4H-carborundum (P6<sub>3</sub>mc), Mg dopant on a Si site next to a B dopant on a Si site, 4H polytype, charge -1, spin 1, on the quasi-cubic site of Si and the quasi-cubic site of Si, about C1 symmetry, nucleus: Si with 4 C at 1.88 to 1.90 Å, 1.88 Å from the atom with the most spin
functional: DD-PBE0 on HSE06 geometries
remark: the ground state is unsure; the isotropic part lacks core polarization
isotropic part of the ²⁹Si hyperfine tensor: 15.4 MHz
anisotropic ²⁹Si hyperfine constant b (A∥ = a + 2b): -0.52 MHz

rhodium monosilicide (Pnma), dissolved Pd, chemical potentials bounded by the elemental phases or spontaneous vacancy formation, competing compounds not considered
functional: r2SCAN
remark: this method missed its lab check
equilibrium activation energy Q for diffusion via Si vacancies in the Rh-rich limit, measured from its lowest-energy site: 2.39 eV
activation energy for Si-vacancy-mediated diffusion at equilibrium under Si-rich conditions, referenced to the most stable site: 7.46 eV

reaction SiH2Cl2* → SiH2Cl* + Cl* on Si-terminated CoSi2(111) precovered with 2.7 Me-amd per nm², 1.49 nm² cell, Me-amd: N,N'-dimethylacetamidinate
functional: RPBE//rev-vdW-DF2
remark: the layer has a lower arrangement that the search missed; the barrier may be too low, as DFT didn't follow the whole path; the reactant is unbound in this method, so this means little
E<sub>a</sub> from the adsorbed reactant: 0.45 eV

trinickel aluminide (Pm-3m), S trapped at a vacancy of Ni, relative to the vacancy-free host, S adjacent to 8 Ni and 4 Al, H<sub>2</sub>S as S source and H<sub>2</sub> as by-product, pure Ni as reservoir for the removed Ni
functional: PBEsol on rescaled r²SCAN geometries
remark: not checked against measurements; run without spin, though r2SCAN would give the crystal moments
solution energy E<sub>sol</sub> excluding zero-point energy: 0.20 eV
dissolution energy with r2SCAN zero-point correction: 0.09 eV